Q: What does r2SCAN give for Sc₄SeN₃ (space group #221)?
A: The electronic DOS in a window of about ±0.4 eV centered on the Fermi energy is 0.150 states/eV per atom.

Q: What does LDA give for α-Ta2C (space group P-3m1)?
A: The electronic DOS in a window of about ±0.4 eV centered on the Fermi energy is 0.301 states/eV per atom.

Task: estimate the PBE result for B1 niobium(IV) carbide.
Answer: electronic DOS in a window of about ±0.4 eV centered on the Fermi energy 0.365 states/eV per atom

Task: estimate the WC result for copper (Cu).
Answer: electronic DOS in a window of about ±0.4 eV centered on the Fermi energy 0.329 states/eV per atom

Q: What does PBEsol give for B2 nickel monoaluminide (space group #221)?
A: The electronic DOS in a window of about ±0.4 eV centered on the Fermi energy is 0.423 states/eV per atom.

Q: What does PBEsol give for ScPt (space group R-3m)?
A: The electronic DOS in a window of about ±0.4 eV centered on the Fermi energy is 0.643 states/eV per atom, the GH is 44.23 GPa, the aggregate Young's modulus Y (VRH) is 121.0 GPa, the elastic constant C11 is 221.4 GPa, the elastic constant C12 is 122.1 GPa and the elastic constant C13 is 112.0 GPa.

Task: estimate the vdW-DF-cx result for ordered Co₂Hf₀.₅Zr₀.₅Si₂ (space group #65).
Answer: electronic DOS in a window of about ±0.4 eV centered on the Fermi energy 0.564 states/eV per atom

Task: estimate the r2SCAN result for BaCdO₂ (space group #123) (remark: doubtful).
Answer: electronic DOS in a window of about ±0.4 eV centered on the Fermi energy 0.074 states/eV per atom

Task: estimate the PW91 result for Cu₃Ir (space group #221).
Answer: electronic DOS in a window of about ±0.4 eV centered on the Fermi energy 0.761 states/eV per atom, highest zone-center phonon frequency of the computed cell 251.8 cm^-1 and mixing energy relative to Ir and Cu in the Fm3̄m structure 129.9 meV atom⁻¹

Task: estimate the rev-vdW-DF2 result for Rh (space group Fm-3m).
Answer: electronic DOS in a window of about ±0.4 eV centered on the Fermi energy 1.431 states/eV per atom

Q: What does LDA give for SrCaFe4As4 (space group Cmmm)?
A: The electronic DOS in a window of about ±0.4 eV centered on the Fermi energy is 0.653 states/eV per atom, the GH is 59.56 GPa, the aggregate Young's modulus Y (VRH) is 148.0 GPa, the highest zone-center phonon frequency of the computed cell is 338.1 cm^-1, the mixing enthalpy with respect to I4/mmm SrFe₂As₂ and I4/mmm CaFe₂As₂ is 9.620 meV atom⁻¹ and the Hill-averaged Poisson ratio is 0.243.

Task: estimate the r2SCAN result for AlB2-type MgB2 (space group P6/mmm).
Answer: electronic DOS in a window of about ±0.4 eV centered on the Fermi energy 0.219 states/eV per atom